Computed values

With r2SCAN, we obtain for tetragonal ZrTi4Mn5 (space group P4/mmm) a states at the Fermi level of 0.90 per eV per atom.
Calculations on monoclinic Cu4Au3Ga2 (space group C2/m) with r2SCAN yield a states at the Fermi level of 0.26 per eV per atom.